Calculated properties

| formula | case | functional | remark | lower limit of lg(r_TiN(100)/r_SiO2) at 150 °C | lower limit of lg(r_TiN(100)/r_SiO2) at 250 °C | lower limit of lg(r_TiN(100)/r_SiO2) at 350 °C | upper limit of the base-10 logarithm of the uptake rate on TiN(100) relative to SiO2 at 150 °C | upper limit of the base-10 logarithm of the uptake rate on TiN(100) relative to SiO2 at 250 °C | upper limit of the base-10 logarithm of the uptake rate on TiN(100) relative to SiO2 at 350 °C |
|---|---|---|---|---|---|---|---|---|---|
| bare TiN(100) versus amorphous SiO2 with 4.1 OH per nm² | initial uptake of (1-ethyl-1,4-cyclohexadiene)(ethylbenzene)ruthenium after the inhibitor 3-hexyne (100 Pa; a layer with a one-molecule gap in each cell wherever it stays), precursor at 10 Pa | transition-state theory on r2SCAN+rVV10 (no better than guessing on published processes) | this method missed its lab check on sticking probabilities; first steps on ideal surfaces, not a film's selectivity; one patch of a glass that a learned potential made; the limits are for a further step that takes 1 s or no time; the reference surface relaxed to a lower form; the slab has a lower form; this approach missed its lab check on selectivity; uptake on SiO2 is rough; uptake on TiN(100) is rough | -20.2 | -17.1 | -14.5 | -15.8 | -9.9 | -6.9 |